Simulation summary

We ran PBE0-D3(BJ)//ωB97X-D3(BJ) on H atom loss from gaseous HO2 to form O2 (parent molecule: hydroperoxyl radical) (remark: not checked against measurements) and found that its BDE at 0 K is 1.92 eV.
We ran CCSD(T)//ωB97X-D3(BJ) on the gas-phase dissociation CoH(CO)3 → Co(CO)3 + H (remark: not checked against measurements; some of this molecule's thresholds have a large triples correction; spin-contaminated) and found that its BDE at 0 K is 2.66 eV.
When the gas-phase dissociation GaMe2(NHtBu) → GaMe2 + NHtBu is calculated with r²SCAN-D4//ωB97X-D3(BJ) (remark: not checked against measurements), the BDE at 0 K is 3.47 eV.
We ran B2GP-PLYP-D3(BJ)//ωB97X-D3(BJ) on the gas-phase dissociation MoO3 → MoO2 + O (remark: not checked against measurements) and found that its BDE at 0 K is 6.12 eV.
When the gas-phase dissociation Ru(CO)3(NCMe) → Ru(CO)2(NCMe) + CO (NCMe: acetonitrile) is calculated with PBE0-D3(BJ)//ωB97X-D3(BJ) (remark: not checked against measurements), the BDE at 0 K is 1.79 eV.
When H atom loss from gaseous SiHI to form SiI is calculated with ωB97M-V//ωB97X-D3(BJ) (remark: not checked against measurements), the BDE at 0 K is 3.09 eV.
When the gas-phase dissociation (SiMe2OMe)2O → CH3OSi(CH3)2OSi(CH3)2OCH2 + H (parent molecule: 1,3-dimethoxytetramethyldisiloxane) is calculated with B2GP-PLYP-D3(BJ)//ωB97X-D3(BJ) (remark: not checked against measurements), the BDE at 0 K is 3.98 eV.
We ran PBE0-D3(BJ)//ωB97X-D3(BJ) on the gas-phase dissociation GeF4(py) → GeF4 + pyridine (py: pyridine) (remark: not checked against measurements) and found that its BDE at 0 K is 0.80 eV.
We ran r²SCAN-D4//ωB97X-D3(BJ) on the gas-phase dissociation InMe2Ph → InMePh + CH3 (remark: not checked against measurements) and found that its BDE at 0 K is 2.45 eV.
When the gas-phase dissociation AlMe2Cl → AlMeCl + CH3 is calculated with B2GP-PLYP-D3(BJ)//ωB97X-D3(BJ) (remark: not checked against measurements), the BDE at 0 K is 3.46 eV.
We ran CCSD(T)//ωB97X-D3(BJ) on H atom loss from gaseous H2NCH2CH2NH2 to form NH2CHCH2NH2 (parent molecule: ethylenediamine) (remark: not checked against measurements) and found that its BDE at 0 K is 3.87 eV.
When the gas-phase dissociation InMe2(OSiH3) → InMe2 + SiH3O is calculated with r²SCAN-D4//ωB97X-D3(BJ) (remark: not checked against measurements), the BDE at 0 K is 4.09 eV.
We ran B2GP-PLYP-D3(BJ)//ωB97X-D3(BJ) on the gas-phase dissociation Mg(OH)(OtBu) → Mg(OH) + OtBu (remark: not checked against measurements) and found that its BDE at 0 K is 4.17 eV.
When the dissociation of gaseous Si(SiH3)2 into Si(SiH3) and SiH3 is calculated with ωB97M-V//ωB97X-D3(BJ) (remark: not checked against measurements), the BDE at 0 K is 2.74 eV.
When the gas-phase dissociation ZnMe(nPr) → Zn(nPr) + CH3 is calculated with ωB97M-V//ωB97X-D3(BJ) (remark: not checked against measurements), the BDE at 0 K is 3.11 eV.
We ran ωB97M-V//ωB97X-D3(BJ) on the gas-phase dissociation ZnMe2(PMe3) → ZnMe(PMe3) + CH3 (remark: not checked against measurements) and found that its BDE at 0 K is 3.16 eV.